We ran transition-state theory on RPBE with r²SCAN+rVV10's prefactor on Hf/Mo(211) (single adatom) (remark: the same calculation in r2SCAN+rVV10 missed its lab check on barriers) and found that its single-path hopping rate in the second most favorable direction at 25 °C is 3.2e-28 s⁻¹, its single-path hopping rate in the second most favorable direction at 100 °C is 3.5e-20 s⁻¹, its single-path hopping rate in the second most favorable direction at 250 °C is 5e-11 s⁻¹ and its single-path hopping rate in the second most favorable direction at 400 °C is 6e-06 s⁻¹.
We ran DD-PBE0 on HSE06 geometries on a pair made of a strontium-on-hafnium substitution and a tungsten-on-hafnium substitution in HfZrO4 (space group #7) (polar orthorhombic phase, Hf and Zr in alternate (001) planes, charge -2, spin 1, about C1 symmetry, nucleus: Sr with 8 O at 2.26 to 3.02 Å, part of the defect, 3.71 Å from the atom with the most spin) and found that its ⁸⁷Sr quadrupolar coupling constant C_Q is 45.1 MHz and its spin-up minus spin-down electron count in the atom's Voronoi cell is 0.002 electrons.
When penetration of atomic oxygen into the aluminum-terminated (100) surface of NiAl (10.6 at./nm² of adsorbed O (7 per simulation cell), weakest-bound atom migrating from the shallower (≤ 2.15 Å) to the deeper (2.15–4.3 Å) subsurface region, most stable site in each, others as surface spectators) is calculated with RPBE on rescaled rev-vdW-DF2 geometries (remark: not checked against measurements; the layer reconstructs the surface, and other reconstructions may be lower; a whole plane shifted sideways, so it may depend on the slab's size; metastable, as a structure with a displaced host atom lies lower; the saddle leads to a state with a displaced host atom; not the effective barrier, as the route passes a lower minimum that would trap the atom), the E_TS − E_IS without zero-point energy is 1.58 eV.
When TS(In(CH3)3 + Si2Cl6 → In(SiCl3)(CH3)2 + SiCl3CH3, gas-phase silylation) (singlet channel, step 1 out of 2) is calculated with ωB97X-D3(BJ), the Si–C distance (bond formed in the reaction) is 2.41 Å and the Mayer bond order (MBO) of the Si–C bond created during the reaction is 0.42.
We ran HSE06 ΔSCF on an added W atom (bonded to 6 O at 1.78 to 2.28 Å; 6.7 Å into the amorphous InGaZnO4 from the interface) at W on Ga's site with added H (charge +4; 6.7 Å into the amorphous InGaZnO4 from the interface) in a stack of amorphous Al2O3 on amorphous InGaZnO4 (remark: atoms' shifts narrowly missed their lab check; one small model of the interface; includes a wider rearrangement of the stack) and found that its W 4f7/2 core-level binding energy referenced to the a-InGaZnO4 VBM (calibrated against one experimental line) is 33.75 eV.
We ran PBEsol on rescaled r²SCAN geometries on a free-standing 1.81 nm thick (112) film of NbAs (space group I41md) (16 atomic layers, unlike faces with the top one Nb-terminated, 300 K, current along [1-10]) (remark: not checked against measurements; functionals differ widely on its moments) and found that its Sharvin conductance per unit width is 3.41 G₀/nm, its Sharvin conductance per unit area is 0.147 ×10¹⁵ S/m², its (G_bal/A)/(G_bal/A)_bulk is 2.39, its σ/σ_bulk (same constant τ) is 0.876 and its majority-spin fraction of the ballistic conductance is 43 %.
We ran ωB97X-D3(BJ) on the gas-phase protonolysis TS for Rh(CH2CHCH2)(CO)2 + CH3CH2OH → Rh(CH3CH2O)(CO)2 + CH3CHCH2 (S = 0 pathway) and found that its r(H–C) for the bond being formed is 1.32 Å and its Mayer bond order between the bond-forming H and C atoms is 0.59.
When a surface Ti atom (bonded to 5 N, and to Zn of the adsorbate; level with the adsorbate-free surface's top heavy atom; one of 2 alike) beside the adsorbed product of the step ZnEt2 → ZnEt* + Et* on TiN(100) (clean surface) (0.86 nm⁻² coverage) is calculated with r²SCAN ΔSCF on r²SCAN+rVV10 geometries (remark: its lab check passed, but had no case like this; its calibration, in a metal, may not carry over; the product may have lower forms), the binding energy of the Ti 2p3/2 photoemission line (zero at the Fermi level, calibrated using one measured line) is 454.75 eV.